Simulation summary

According to r²SCAN+rVV10, BaScBi (space group I4/mmm) has an elastic constant (C11) of 66.8 GPa, an elastic constant (C12) of 28.5 GPa, an elastic constant (C13) of 19.9 GPa, an elastic constant (C33) of 72.3 GPa, an elastic constant (C44) of 12.1 GPa and an elastic constant (C66) of 39.9 GPa.